| compound | case | theory | remark | result |
|---|---|---|---|---|
| a-SiO2 (4.1 OH/nm²) | reaction O-H* + HfCp2Cl2 → O-Hf(C5H5)Cl2* + CpH (HfCp2Cl2 = dichlorobis(cyclopentadienyl)hafnium) at a full inhibitor layer of (dimethylamino)trimethylsilane (bound by SiMe3(NMe2) + H* → SiC3H9* + C2H7N; 2.8 per nm²), 1.45 nm² cell | r2SCAN+rVV10 | a spectator ligand has slipped on or left its metal; one patch of a glass that a learned potential made; the slab has a lower form | d(H–C) of the reacting pair at the TS 1.29 angstrom; d(Hf–O) of the reacting pair at the TS 2.21 angstrom; d(O–H) of the reacting pair at the TS 1.45 angstrom; shortest reacting Hf–C distance at the TS (of 5) 2.46 angstrom; d(Hf–C)_TS, longest of 5 reacting pairs 2.64 angstrom |
| amorphous SiO2 on β-Ga2O3(010) | mean line of the regular Ga atoms inside the β-Ga2O3 in a stack | PBEsol on HSE06 geometries | one small model of the interface | SD of the initial-state Ga 2p CLS over atomic sites 0.16 eV |
| Ir(111) whose terrace holds 3.9 Br atoms per nm² | etch step *IrBr2 + *Br → IrBr3(g) (the Ir is an adatom, and takes Br from the terrace), 1.02 nm² cell | r2SCAN+rVV10 | the saddle may be that of another motion | Bader charge of the reacting Br atom at the transition state -0.32 e |
| a-In–Ga–Zn–O with cation ratio In:Ga:Zn = 3:1:1 | In atom (bonded to 5 O; to 6 O without the defect; 2.69 Å from the defect) at an O vacancy (charge 0; the missing O was bonded to 2 In and 1 Zn; nearest metals In at 2.0 Å, Zn at 2.1 Å, In at 2.6 Å, In at 2.7 Å and Ga at 3.4 Å) | r2SCAN | not checked against measurements; a learned potential made the glass; it may ionize in a larger cell; with the core hole its sign may differ | In 1s binding energy shift in the initial-state approximation, relative to the In mean in the pristine film 0.82 eV; initial-state ΔBE(In 1s) vs. the same atom without the defect 0.03 eV |